With RPBE on r2SCAN geometries, we obtain for vacancy-mediated platinum diffusion in cubic gold dialuminide (AuAl2) (Fm-3m) (starting from Pt on Al's site and a vacancy of Al, whose lowest pair has Pt moved to Au's site) (remark: not checked against measurements; the host rearranges differently round the pair and the lone vacancy) a solute-vacancy binding energy (positive if they attract) of 0.82 eV.
Calculations on V migration by the vacancy mechanism in RuSi (Pm-3m) (on Ru's site, paired with a vacancy of Ru) with RPBE on r2SCAN geometries (remark: not checked against measurements) yield a solute-vacancy binding energy (positive if they attract) of -0.05 eV.
Calculations on Pt migration by the vacancy mechanism in Ni2Al3 (P-3m1) (on Ni's site, paired with a vacancy of Ni) with r2SCAN (remark: not checked against measurements) yield a solute-vacancy binding energy (positive if they attract) of 0.12 eV.
With RPBE on r2SCAN geometries, we obtain for vacancy-mediated bismuth diffusion in tetragonal moly disilicide (MoSi2) (I4/mmm) (on Si's site, paired with a vacancy of Si) (remark: not checked against measurements; may not be converged with the cell's size) a solute-vacancy binding energy (positive if they attract) of 1.11 eV.
Calculations on Sc migration by the vacancy mechanism in NbC (Fm-3m) (on Nb's site, paired with a vacancy of Nb) with RPBE on r2SCAN geometries (remark: not checked against measurements; the ideal crystal is unstable in this method) yield a solute-vacancy binding energy (positive if they attract) of -0.07 eV.
With optB86b-vdW on r2SCAN geometries, we obtain for vacancy-mediated magnesium diffusion in tetragonal niobium trialuminide (NbAl3) (I4/mmm) (on Al's site, paired with a vacancy of Al) (remark: not checked against measurements) a solute-vacancy binding energy (positive if they attract) of -0.06 eV.
Calculations on vacancy-mediated iridium diffusion in hexagonal zirconium boride (ZrB2) (P6/mmm) (on Zr's site, paired with a vacancy of Zr) with optB86b-vdW on r2SCAN geometries (remark: not checked against measurements; may not be converged with the cell's size) yield a solute-vacancy binding energy (positive if they attract) of 0.74 eV.
Calculations on vacancy-mediated ruthenium diffusion in orthorhombic titanium monosilicide (TiSi) (Pnma) (on Ti's site, paired with a vacancy of Ti, axes b < c < a) with RPBE on r2SCAN geometries (remark: not checked against measurements) yield a solute-vacancy binding energy (positive if they attract) of 0.44 eV.
Calculations on vacancy-mediated iridium diffusion in cubic zirconium(IV) carbide (ZrC) (Fm-3m) (on C's site, paired with a vacancy of C) with PBEsol on r2SCAN geometries (remark: not checked against measurements) yield a solute-vacancy binding energy (positive if they attract) of 0.41 eV.
Calculations on V migration by the vacancy mechanism in RhAl (Pm-3m) (on Al's site, paired with a vacancy of Al) with PBEsol on r2SCAN geometries (remark: not checked against measurements) yield a solute-vacancy binding energy (positive if they attract) of 0.07 eV.
With RPBE on r2SCAN geometries, we obtain for vacancy-mediated magnesium diffusion in hexagonal vanadium(III) nitride (VN) (P-6m2) (on V's site, paired with a vacancy of V) (remark: not checked against measurements; a structure wasn't relaxed in its final electronic state) a solute-vacancy binding energy (positive if they attract) of 0.60 eV.
With r2SCAN, we obtain for Au migration by the vacancy mechanism in NiSi2 (Fm-3m) (on Si's site, paired with a vacancy of Si) (remark: not checked against measurements) a solute-vacancy binding energy (positive if they attract) of -0.19 eV.